First-principles data

1. freestanding (101)-oriented Hf0.5Zr0.5O2 thin film 8 cation layers thick, cut from the ferroelectric orthorhombic Pca2_1 phase, polar axis c, Hf and Zr in alternate planes, with 1 × (F⁻ added on the positive face and H⁺ added on the negative face) per 37 Å² cell: LDA on r²SCAN+rVV10 geometries (remark: not checked against measurements; sensitive to the arrangement of H) vacuum level difference between the polar faces (positive minus negative) 0.78 eV
2. a free-standing (111) film of 5 cation layers cut from polar orthorhombic (Pca21) HfO2, polar axis c, with 4 H2O taken up on each face and 1 × (H⁺ taken off on the positive face and H⁺ added on the negative face) per 45 Å² cell: r²SCAN on r²SCAN+rVV10 geometries (remark: not checked against measurements; some molecules are loosely bound and turn easily; sensitive to the arrangement of H) vacuum level difference between the polar faces (positive minus negative) 1.00 eV
3. freestanding (001)-oriented ZrO2 thin film 2 cation layers thick, cut from the ferroelectric orthorhombic Pca2_1 phase, polar axis c, with 2 H2O taken up on each face per 27 Å² cell, faces named by its polarization as cut: r²SCAN on r²SCAN+rVV10 geometries (remark: not checked against measurements; the film left that phase as it relaxed, and what it became depends on the search; sensitive to the arrangement of H) vacuum level difference between the polar faces (positive minus negative) 0.00 eV